DFT results

We ran r2SCAN on BiRb<sub>2</sub>CsF<sub>6</sub> in R3 and found that its E<sub>form</sub> is -2.8 eV/atom.

We ran r2SCAN+rVV10 on CuCs<sub>2</sub>Sb in Cmcm and found that its E<sub>form</sub> is -0.4 eV/atom.